DFT results

We ran PBE on GeHfSiN4 (Pm, no. 6) (remark: doubtful: it includes the strain energy of another functional's geometry) and found that its E_f is -0.8 eV per atom.